Computed values

LiBe2NOF6 (P3121) was studied in r2SCAN+D3, where its incompressibility equals 18 GPa.